First-principles data

| Formula | Symmetry | System | Theory | Remark | Result |
|---|---|---|---|---|---|
| gas-phase reaction Ga(CH₃)₃ + HBr → Ga(CH₃)₂Br + CH₄ | - | - | PW6B95-D3(BJ)//ωB97X-D3(BJ) | the same calculation in ωB97M-V missed its lab check on activation energies | activation enthalpy at 298 K (from separated reactants, singlet path) 9.1 kJ/mol |
| a shorted capacitor of polar (Pca21) Hf0.5Zr0.5O2 (001) between Ta-ended TaN(111) electrodes | - | 8 cation planes thick, ordered alloy, rock-salt TaN strained to fit the film, abrupt single-domain model, polarization counted from cubic fluorite, with 1 O added for each outermost cation at its top interface | PBEsol on r2SCAN+rVV10 geometries | not checked against measurements; an electrode reconstructed; such voltages were far off in lab checks, mostly with the wrong sign | built-in voltage (top electron barrier minus bottom, at zero displacement field) -0.47 V |
| interstitial H in amorphous In-Ti-O with an In/Ti atomic ratio of 5/1 | - | Fermi level at the conduction band minimum, against ½H2 | r²SCAN | a learned potential made the glass; not checked against measurements; single trapped electrons weren't searched, and may be lower in hybrids | standard deviation over samples of the formation energy at the most stable site (charge +1) 0.18 eV; standard deviation over samples of the formation energy at the most stable site (charge -1, counting only the hydride at -1) 0.11 eV |
| dicobalt hexacarbonyl tert-butylacetylene adsorbed on bare β-Ga2O3(010) | - | coverage 0.73 per nm², intact | RPBE-D3//r2SCAN+rVV10 | not checked against measurements; the surface is metastable, as it has a lower form | adsorption energy (negative if bound) -1.14 eV |
| bare Ta(110) slab | - | F atom (bonded to 3 Ta of the surface) of reacted HF (split into F (on Ta) and H (on Ta)), coverage 0.81 per nm² | r2SCAN on r2SCAN+rVV10 geometries | other products may be lower | Bader charge of F (ground state) -0.79 e; Bader charge of F (with the core hole, counting its charge) -0.10 e; adsorbate's gain of Bader electrons with the core hole (which overstates the charge transfer) 0.31 |
| cubic IrAl | Pm-3m | vacancy-assisted lanthanum migration, on Ir's site, paired with a vacancy of Ir | r²SCAN | - | Bader charge of La (in the lowest state) 0.86 e; magnetic moment of La (in the lowest state) 0 μB; relaxation volume (in the lowest state) 14.5 Å³; shortest La-Al distance (in the lowest state) 2.71 Å; shortest La-Ir distance (in the lowest state) 2.79 Å |
| amorphous oxide of In and Zn in the atomic ratio 1:2 | - | O atom (neighbours Zn at 1.89 Å (which has 3 O), Zn at 2.07 Å (4 O), In at 2.29 Å (6 O), In at 2.32 Å (5 O); 2.3 Å from the defect) at an O vacancy (charge 0; the missing O was bonded to 5 Zn; nearest metals Zn at 1.7 Å, Zn at 1.8 Å, Zn at 2.0 Å, Zn at 2.1 Å and Zn at 2.5 Å) | LAK with a full core hole on r2SCAN geometries | such values missed their lab check; a learned potential made the glass; it may ionize in a larger cell | shift of the onset of the O K-edge absorption (relative to the same atom without the defect) -0.17 eV; shift of the centroid of the O K-edge absorption (relative to the same atom without the defect) 0.00 eV |
| β-Si₃N₄(0001) functionalized with NH₂ at 6.0/nm² and NH at 6.0/nm² | - | band of the scissor of NH2 bonded to Si (2 modes per cell) at the reacting site after the step N-H* + Mo(NtBu)2(NMe2)2 → N-Mo(NtBu)2(NMe2)* + HNMe2, 1.5 nm² cell | GGA-PBEsol | not checked against measurements; the product may have lower forms; rough, from few k-points | infrared intensity (per cell, summed over both in-plane directions) 8.6 km/mol |
| SiIOCH(CH₃)₂ on Si/Ti-terminated Ti₅Si₃(0001) | - | - | RPBE//rev-vdW-DF2 | the same calculation in rev-vdW-DF2 missed its lab check; the program warned about an electronic state | formation energy (against CH4(g), H2O(g), SiH4(g), HI(g) and H2(g)) 0.11 eV |
| O_i in the interfacial region of SiO₂ on Si(110) | - | 4.8 Å into the amorphous SiO2 from interface 1, bonded to 2 Si at charge 0, bonded to 2 Si at charge -2, Fermi level at the VBM of Si, against O2 molecules | HSE | one site in one model; the defect moves or rebonds away from this site; not checked against measurements | formation energy (charge 0) 1.29 eV |
| cubic carbon | Fd-3m | Ni_C, charge 0, spin 1, about C3v symmetry, nucleus: C with 3 C at 1.49 to 1.52 Å and 1 Ni at 1.76 Å, 1.76 Å from the atom with the most spin, mean of 3 alike | DD-PBE0 on HSE06 geometries | - | isotropic ¹³C hyperfine coupling a 21.9 MHz; axial ¹³C hyperfine coupling b (A∥ = a + 2b) 16.7 MHz; net spin on the atom (in its Voronoi cell) 0.265 electrons |
| acidic Sn–O hydrolysis (cluster: Sn(OH)₃-OSn(OH)₃, model for: SnO₂, etchant: aq. H₃O⁺) | - | 6 further explicit waters, etchant at 1 mol/L, hydrolysis | r2SCAN-D4/SMD//B3LYP-D4 | this method missed its lab check; the change with temperature is unreliable; the metal has fewer neighbors than in many solids, so may react far more easily than its film; the metal may hold too few waters; ωB97M-V's barriers on metals are below measured ones; forms with a further bridge, which can be much lower, were left out | log10 of the Eyring rate per bond in s⁻¹ (80 °C, 1 mol/L of etchant) 5.3; log10 of the Eyring rate per bond in s⁻¹ (160 °C, 1 mol/L of etchant) 6.6 |
| alpha-calcium fluoride | - | Na_Ca–V_Ca pair, in the lowest form on its migration path | HSE | the pair may not be bound; not checked against measurements | lowest principal value of the elastic dipole (positive if it expands the crystal) (charge -3, Fermi level at the valence band top) 14.1 eV; middle principal value of the elastic dipole (positive if it expands the crystal) (charge -3, Fermi level at the valence band top) 14.3 eV; highest principal value of the elastic dipole (positive if it expands the crystal) (charge -3, Fermi level at the valence band top) 14.3 eV |
| Al2SbAs | P-4m2 | interstitial Na, an ordered alloy, with the pure elements as reservoirs | r2SCAN+rVV10 with HSE06 band edges | a lower state may be missing; not checked against measurements | formation energy with Fermi level in mid gap 0.04 eV; most stable charge with Fermi level in mid gap 1 e |
| α-cristobalite SiO2(101) with 4.9 single silanols per nm² | - | band of the torsion of OH bonded to Hf (the higher in wavenumber of 2 such; one mode per cell) at the reacting site after the step O-Hf(C5H5)(NMe2)(OH)* + H2O → O-Hf(C5H5)(OH)2* + HNMe2 (earlier: HfCp(NMe2)3 binds at O-H and loses NMe2 as HNMe2, then H2O replaces the grafted group's NMe2 with OH, releasing HNMe2), 1.6 nm² cell | r2SCAN+rVV10 | such values missed their lab check in r2SCAN+rVV10; the product may have lower forms; less sure, as it couples to atoms that were held | harmonic wavenumber 534 cm-1; harmonic wavenumber with D in place of H 397 cm-1 |
| OH on Ir(111) at an initial Cp coverage of 1.9 nm⁻² | - | 1.61 nm² cell | rev-vdW-DF2 | this method missed its lab check on clean surfaces; the layer has a lower arrangement that the search missed; the clean surface's cell may differ in width | change in adsorption energy from the clean surface (positive if weaker) -0.09 eV |